Simulation summary

COOH adsorbate on Ir(111) with a preadsorbed Me-amd density of 2.5 nm⁻², 1.61 nm² cell, Me-amd: N,N'-dimethylacetamidinate by rev-vdW-DF2 -> d<sub>min</sub>(C–Ir), adsorbate C to surface Ir 2.04 Å, length of the longest O-C bond within the adsorbed species 1.37 Å, O-H bond length of the adsorbed species 0.99 Å